Simulation summary

Within rev-vdW-DF2, MoBr4 on N(CH3)2-covered, Si-terminated Mo3Si(110) (N(CH3)2 coverage 3.7 nm⁻²) (slab cell with a surface area of 1.35 nm²) (remark: the layer rearranges into a higher form than its reference, and a lower one may exist; the search may have missed a lower arrangement of the layer) is found to have a shortest Mo–Si bond length between adsorbate and surface of 2.50 Å, a shortest Mo_ads–Mo_surf distance of 2.82 Å, a shortest Br–Mo bond length between adsorbate and surface of 2.59 Å, a shortest Br–Si bond length between adsorbate and surface of 2.77 Å and a max. Mo-Br bond length (adsorbate) of 2.75 Å.